[DFT-HSE06] MnZnCdTe3 [Imm2, No. 44]: calculated bandgap energy = 2.23 eV
[DFT-r2SCAN] RbNi4Sb12 [Im-3]: formation energy per atom = -0.17 eV atom⁻¹
[DFT-r2SCAN] HfYF7 [P2_1, No. 4]: compression modulus = 54 GPa
[DFT-r2SCAN] Zn3Ni2Ca(11-20) surface [P6/mmm, No. 191], no spin: surface energy γ = 1.33 J/m^2
[DFT-r2SCAN] IrTaSi [Pnma, No. 62]: formation energy per atom = -0.88 eV atom⁻¹
[DFT-r2SCAN] Cu3AsSe2S2 [C2, No. 5]: compression modulus = 74 GPa
[DFT-r2SCAN] Mn3N(11-21) surface [P6_322, No. 182], another cut: surface energy γ = 1.59 J/m^2
[DFT-r2SCAN] BiIn2As [I-42d, No. 122]: average volume per atom = 33.1 Å³/atom
[r2SCAN+D4] C18S2F10(010) surface [P-1, No. 2]: surface energy γ = 0.13 J/m^2
[DFT-r2SCAN] CaGeN(010) surface [C2/m, No. 12], another cut: surface energy γ = 1.07 J/m^2
[diffusion Monte Carlo on cohesion (with LDA's fixed nodes, against r2SCAN)] zhangpeishanite (BaClF): cohesive energy correction ΔE_coh from diffusion quantum Monte Carlo = -0.03 eV atom⁻¹
[diffusion Monte Carlo on cohesion (with LDA's fixed nodes, against r2SCAN)] SrMgF4 [C2/c]: cohesive energy correction ΔE_coh from diffusion quantum Monte Carlo = -0.05 eV atom⁻¹